Simulation summary

According to r2SCAN shifted to the HSE06 gap with spin–orbit coupling, K<sub>2</sub>Li<sub>4</sub>UO<sub>6</sub> (space group P-3m1) has a threshold energy for direct absorption of 1 per micrometer of 4.67 eV, a computed absorption onset energy minus bandgap of 1.00 eV, a threshold energy for direct absorption of 10 per micrometer of 5.80 eV, an α<sub>dir</sub>(589 nm) of 0.00 per μm and a theoretical maximum power conversion efficiency of a 0.5 μm thick solar cell from direct absorption of 0.0 %. At the r2SCAN+U shifted to the HSE06 gap level, RaMn(AsO<sub>4</sub>)<sub>2</sub> (space group C2/m) shows a threshold energy for direct absorption of 1 per micrometer of 3.99 eV, a computed absorption onset energy minus bandgap of 0.39 eV, a threshold energy for direct absorption of 10 per micrometer of 4.17 eV, an α<sub>dir</sub>(589 nm) of 0.00 per μm and a theoretical maximum power conversion efficiency of a 0.5 μm thick solar cell from direct absorption of 0.3 %. According to r2SCAN shifted to the HSE06 gap, SrHf(PO4)2 (space group C2/m) has a threshold energy for direct absorption of 1 per micrometer of 6.76 eV, a computed absorption onset energy minus bandgap of 0.13 eV, a threshold energy for direct absorption of 10 per micrometer of 7.37 eV, an α<sub>dir</sub>(589 nm) of 0.00 per μm and a theoretical maximum power conversion efficiency of a 0.5 μm thick solar cell from direct absorption of 0.0 %. At the r2SCAN shifted to the HSE06 gap level, SrCu<sub>2</sub>(BO<sub>3</sub>)<sub>2</sub> (space group I-42m) shows a threshold energy for direct absorption of 1 per micrometer of 3.88 eV, a computed absorption onset energy minus bandgap of 0.02 eV, a threshold energy for direct absorption of 10 per micrometer of 4.07 eV, an α<sub>dir</sub>(589 nm) of 0.00 per μm and a theoretical maximum power conversion efficiency of a 0.5 μm thick solar cell from direct absorption of 0.1 %. At the r2SCAN shifted to the HSE06 gap level, ZrF<sub>4</sub> (space group I4<sub>1</sub>/amd) shows a threshold energy for direct absorption of 1 per micrometer of 8.35 eV, a computed absorption onset energy minus bandgap of 0.29 eV, a threshold energy for direct absorption of 10 per micrometer of 8.88 eV, an α<sub>dir</sub>(589 nm) of 0.00 per μm and a theoretical maximum power conversion efficiency of a 0.5 μm thick solar cell from direct absorption of 0.0 %. According to r2SCAN shifted to the HSE06 gap, BiMoO<sub>4</sub>Br (space group C2/m) has a threshold energy for direct absorption of 1 per micrometer of 3.96 eV, a computed absorption onset energy minus bandgap of 0.29 eV, a threshold energy for direct absorption of 10 per micrometer of 4.35 eV, an α<sub>dir</sub>(589 nm) of 0.00 per μm and a theoretical maximum power conversion efficiency of a 0.5 μm thick solar cell from direct absorption of 0.2 %. According to r2SCAN+rVV10 shifted to the HSE06 gap, RbTlPdCl4 (space group Pmmm) has a threshold energy for direct absorption of 1 per micrometer of 4.22 eV, a computed absorption onset energy minus bandgap of 1.55 eV, a threshold energy for direct absorption of 10 per micrometer of 4.40 eV, an α<sub>dir</sub>(589 nm) of 0.00 per μm and a theoretical maximum power conversion efficiency of a 0.5 μm thick solar cell from direct absorption of 0.7 %. At the r2SCAN+rVV10 shifted to the HSE06 gap level, KTl<sub>2</sub>InBr<sub>6</sub> (space group R-3) shows a threshold energy for direct absorption of 1 per micrometer of 3.88 eV, a computed absorption onset energy minus bandgap of 0.19 eV, a threshold energy for direct absorption of 10 per micrometer of 4.15 eV, an α<sub>dir</sub>(589 nm) of 0.00 per μm and a theoretical maximum power conversion efficiency of a 0.5 μm thick solar cell from direct absorption of 0.1 %. At the r2SCAN+U shifted to the HSE06 gap level, Rb3PbNi2F9 (space group P-3m1) shows a threshold energy for direct absorption of 1 per micrometer of 5.71 eV, a computed absorption onset energy minus bandgap of 0.11 eV, a threshold energy for direct absorption of 10 per micrometer of 5.76 eV, an α<sub>dir</sub>(589 nm) of 0.00 per μm and a theoretical maximum power conversion efficiency of a 0.5 μm thick solar cell from direct absorption of 0.0 %. According to r2SCAN shifted to the HSE06 gap, SrBiO(BO<sub>3</sub>) (space group P2<sub>1</sub>/c) has a threshold energy for direct absorption of 1 per micrometer of 4.80 eV, a computed absorption onset energy minus bandgap of 0.15 eV, a threshold energy for direct absorption of 10 per micrometer of 5.05 eV, an α<sub>dir</sub>(589 nm) of 0.00 per μm and a theoretical maximum power conversion efficiency of a 0.5 μm thick solar cell from direct absorption of 0.0 %. According to r2SCAN shifted to the HSE06 gap, YSF (space group P63/mmc) has a threshold energy for direct absorption of 1 per micrometer of 4.36 eV, a computed absorption onset energy minus bandgap of 0.79 eV, a threshold energy for direct absorption of 10 per micrometer of 4.45 eV, an α<sub>dir</sub>(589 nm) of 0.00 per μm and a theoretical maximum power conversion efficiency of a 0.5 μm thick solar cell from direct absorption of 0.0 %. According to r2SCAN shifted to the HSE06 gap, ErTmO<sub>2</sub>S (space group P3m1) (remark: 4f levels left out) has a threshold energy for direct absorption of 1 per micrometer of 4.80 eV, a computed absorption onset energy minus bandgap of 0.63 eV, a threshold energy for direct absorption of 10 per micrometer of 5.64 eV, an α<sub>dir</sub>(589 nm) of 0.00 per μm and a theoretical maximum power conversion efficiency of a 0.5 μm thick solar cell from direct absorption of 0.0 %. At the r2SCAN shifted to the HSE06 gap level, Sr3GaHO4 (space group I4/mcm) shows a threshold energy for direct absorption of 1 per micrometer of 6.11 eV, a computed absorption onset energy minus bandgap of 0.37 eV, a threshold energy for direct absorption of 10 per micrometer of 6.21 eV, an α<sub>dir</sub>(589 nm) of 0.00 per μm and a theoretical maximum power conversion efficiency of a 0.5 μm thick solar cell from direct absorption of 0.0 %. At the r2SCAN shifted to the HSE06 gap level, TlGaSiO<sub>4</sub> (space group P31c) shows a threshold energy for direct absorption of 1 per micrometer of 5.41 eV, a computed absorption onset energy minus bandgap of 0.11 eV, a threshold energy for direct absorption of 10 per micrometer of 5.54 eV, an α<sub>dir</sub>(589 nm) of 0.00 per μm and a theoretical maximum power conversion efficiency of a 0.5 μm thick solar cell from direct absorption of 0.0 %. According to r2SCAN shifted to the HSE06 gap, scottyite (BaCu<sub>2</sub>Si<sub>2</sub>O<sub>7</sub>) has a threshold energy for direct absorption of 1 per micrometer of 4.24 eV, a computed absorption onset energy minus bandgap of 0.00 eV, a threshold energy for direct absorption of 10 per micrometer of 4.27 eV, an α<sub>dir</sub>(589 nm) of 0.00 per μm and a theoretical maximum power conversion efficiency of a 0.5 μm thick solar cell from direct absorption of 0.0 %. According to r2SCAN+U shifted to the HSE06 gap, Bi<sub>4</sub>CoFe<sub>3</sub>O<sub>12</sub> (space group P1) has a threshold energy for direct absorption of 1 per micrometer of 3.28 eV, a computed absorption onset energy minus bandgap of 0.25 eV, a threshold energy for direct absorption of 10 per micrometer of 3.47 eV, an α<sub>dir</sub>(589 nm) of 0.00 per μm and a theoretical maximum power conversion efficiency of a 0.5 μm thick solar cell from direct absorption of 2.1 %. According to r2SCAN+rVV10 shifted to the HSE06 gap, C11H17NO (space group C2) has a threshold energy for direct absorption of 1 per micrometer of 5.20 eV, a computed absorption onset energy minus bandgap of 0.16 eV, a threshold energy for direct absorption of 10 per micrometer of 5.81 eV, an α<sub>dir</sub>(589 nm) of 0.00 per μm and a theoretical maximum power conversion efficiency of a 0.5 μm thick solar cell from direct absorption of 0.0 %. According to r2SCAN+rVV10 shifted to the HSE06 gap, C<sub>18</sub>H<sub>28</sub>N<sub>2</sub>Si<sub>2</sub> (space group P-1) has a threshold energy for direct absorption of 1 per micrometer of 3.86 eV, a computed absorption onset energy minus bandgap of 0.01 eV, a threshold energy for direct absorption of 10 per micrometer of 3.86 eV, an α<sub>dir</sub>(589 nm) of 0.00 per μm and a theoretical maximum power conversion efficiency of a 0.5 μm thick solar cell from direct absorption of 0.2 %. According to r2SCAN shifted to the HSE06 gap, RuS<sub>3</sub>O<sub>9</sub> (space group Cc) has a threshold energy for direct absorption of 1 per micrometer of 2.88 eV, a computed absorption onset energy minus bandgap of 0.10 eV, a threshold energy for direct absorption of 10 per micrometer of 3.13 eV, an α<sub>dir</sub>(589 nm) of 0.00 per μm and a theoretical maximum power conversion efficiency of a 0.5 μm thick solar cell from direct absorption of 5.7 %. According to r2SCAN+rVV10 shifted to the HSE06 gap, CdGa<sub>2</sub>Br<sub>2</sub>Cl<sub>2</sub> (space group C2/m) has a threshold energy for direct absorption of 1 per micrometer of 3.54 eV, a computed absorption onset energy minus bandgap of 0.26 eV, a threshold energy for direct absorption of 10 per micrometer of 3.84 eV, an α<sub>dir</sub>(589 nm) of 0.00 per μm and a theoretical maximum power conversion efficiency of a 0.5 μm thick solar cell from direct absorption of 1.3 %. At the r2SCAN shifted to the HSE06 gap level, AgTa<sub>2</sub>F<sub>11</sub> (space group Ibam) shows a threshold energy for direct absorption of 1 per micrometer of 4.77 eV, a computed absorption onset energy minus bandgap of 0.05 eV, a threshold energy for direct absorption of 10 per micrometer of 5.42 eV, an α<sub>dir</sub>(589 nm) of 0.00 per μm and a theoretical maximum power conversion efficiency of a 0.5 μm thick solar cell from direct absorption of 0.0 %. According to r2SCAN+U shifted to the HSE06 gap, CoMnSc<sub>2</sub>O<sub>6</sub> (space group P2<sub>1</sub>/c) has a threshold energy for direct absorption of 1 per micrometer of 3.05 eV, a computed absorption onset energy minus bandgap of 0.26 eV, a threshold energy for direct absorption of 10 per micrometer of 3.10 eV, an α<sub>dir</sub>(589 nm) of 0.00 per μm and a theoretical maximum power conversion efficiency of a 0.5 μm thick solar cell from direct absorption of 3.7 %. According to r2SCAN shifted to the HSE06 gap with spin–orbit coupling, Sr2ZnUO6 (space group P21/c) has a threshold energy for direct absorption of 1 per micrometer of 3.95 eV, a computed absorption onset energy minus bandgap of 0.57 eV, a threshold energy for direct absorption of 10 per micrometer of 4.94 eV, an α<sub>dir</sub>(589 nm) of 0.00 per μm and a theoretical maximum power conversion efficiency of a 0.5 μm thick solar cell from direct absorption of 0.7 %. According to r2SCAN+U shifted to the HSE06 gap, Fr<sub>6</sub>NiSi<sub>2</sub>O<sub>8</sub> (space group P-1) has a threshold energy for direct absorption of 1 per micrometer of 4.11 eV, a computed absorption onset energy minus bandgap of 0.57 eV, a threshold energy for direct absorption of 10 per micrometer of 5.07 eV, an α<sub>dir</sub>(589 nm) of 0.00 per μm and a theoretical maximum power conversion efficiency of a 0.5 μm thick solar cell from direct absorption of 0.1 %.